Simulation summary

[transition-state theory on rev-vdW-DF2//r2SCAN+rVV10 (no better than guessing on published processes)] TiSi2(001) (C54, bare) vs. SiO2 (amorphous, 4.1 OH/nm²), initial uptake of HfCl4 after the inhibitor acetylacetone (enol) (100 Pa; a layer with a one-molecule gap in each cell wherever it stays), precursor at 10 Pa (remark: this method missed its lab check on sticking probabilities; first steps on ideal surfaces, not a film's selectivity; one patch of a glass that a learned potential made; the slab has a lower form; this approach missed its lab check on selectivity; uptake on TiSi2(001) may be too high): decimal log of the ratio of uptake rates on TiSi2(001) and on SiO2 at 150 °C = 0.1, decimal log of the ratio of uptake rates on TiSi2(001) and on SiO2 at 250 °C = 0.4, decimal log of the ratio of uptake rates on TiSi2(001) and on SiO2 at 350 °C = 1.0